First-principles data

At the SCAN level, Ni2Co6SiGe3 [#6] (remark: doubtful: it includes the strain energy of another functional's geometry) shows an E_f of -0.23 eV/atom.
According to TPSS, GaAl3Cd2Se8 [#5] (remark: doubtful: it includes the strain energy of another functional's geometry) has an E_f of -0.78 eV/atom.
At the PBE level, NiMoWTi [#216] shows an E_f of -0.05 eV/atom.
At the revTPSS level, matlockite-type BiOCl (remark: doubtful: it includes the strain energy of another functional's geometry) shows an E_f of -1.36 eV/atom. In the lab, it shows a formation enthalpy of -87.3 kcal/mol (298 K).
At the rVV10 level, orthorhombic WTe2 (remark: doubtful: it includes the strain energy of another functional's geometry) shows an E_f of 0.05 eV/atom. Measurements on it find a formation enthalpy of -38 kJ/mol (single crystal, 298.15 K, fluorine combustion calorimetry).
At the PBE level, In3As2Sb [#156] (remark: doubtful: it includes the strain energy of another functional's geometry) shows an E_f of -0.18 eV/atom.
According to r2SCAN, TiZrHf2N4 [#10] has an E_f of -1.97 eV/atom.
At the PBEsol level, InAlO3 [Cc] (remark: doubtful: it includes the strain energy of another functional's geometry) shows an E_f of -2.14 eV/atom.
According to LDA, Li2Ge2O5 [#37] has an E_f of -2.16 eV/atom.
According to SevenNet-l3i5 (machine-learned potential), KLiTaNbO6 [F-43m] has an E_f of -2.49 eV/atom.
At the r2SCAN level, V4MoSi3 [#140] shows an E_f of -0.55 eV/atom.
According to PET-OMat-S (machine-learned potential), Ta3NbW4 [Pmmm] has an E_f of -0.06 eV/atom.
According to r2SCAN, AlGa5Sb2As4 [#1] has an E_f of -0.38 eV/atom.
According to optB86b-vdW, Cd3S2Se [#44] (remark: doubtful: it includes the strain energy of another functional's geometry) has an E_f of -0.65 eV/atom.
According to PBE, TiZrSi2 [#31] has an E_f of -0.84 eV/atom.
At the LDA level, V4TiSi3 [#140] (remark: doubtful: it includes the strain energy of another functional's geometry) shows an E_f of -0.57 eV/atom.
According to r2SCAN+SOC, TiHfN2 [#59] (remark: doubtful: it includes the strain energy of another functional's geometry) has an E_f of -1.89 eV/atom.
At the PBEsol level, In3Sc4YN8 [#6] shows an E_f of -1.18 eV/atom.
According to PET-OMat-S (machine-learned potential), YScInN3 [Imm2] has an E_f of -1.13 eV/atom.
According to PET-MAD-S 1.6 (machine-learned potential), YLuB4C4 [P4/m] has an E_f of -0.56 eV/atom.
According to PET-OMat-S+D3(BJ) (machine-learned potential), a nanosheet of Sn2S3Se [#26] (1 monolayer) has an E_f of -0.42 eV/atom.
According to r2SCAN, Cu3In2ScO6 [#12] has an E_f of -1.73 eV/atom.
According to MACE-MPA-0+D3(BJ) (machine-learned potential), a sheet of W2Mo2Se7Te [Pm] (1 layer) has an E_f of -0.49 eV/atom.
According to rev-vdW-DF2, GeSb2STe3 [#160] has an E_f of -0.16 eV/atom.
At the PBE level, Sb3Al3P2As4 [#8] shows an E_f of -0.16 eV/atom.
At the PBEsol level, α-WB [I41/amd] shows an E_f of -0.42 eV/atom. Experiment gives WB (I41/amd) a formation enthalpy of -63 kJ/mol (α, tetragonal Bg α-MoB-type, 298 K).
At the PBEsol level, PdPtGeSi [#11] shows an E_f of -0.60 eV/atom.
At the SevenNet-l3i5 (machine-learned potential) level, HgSrBaAs2 [#156] shows an E_f of -0.82 eV/atom.
According to rVV10, MgGe3O4 [#38] has an E_f of -1.54 eV/atom.
According to PBE, TiSiN2O [#8] has an E_f of -1.71 eV/atom.
According to PBE, MgZnAl4O8 [F-43m] has an E_f of -2.76 eV/atom.
At the PBE+D3 level, Hg6SeTe5 [#8] (remark: doubtful: it includes the strain energy of another functional's geometry) shows an E_f of -0.10 eV/atom.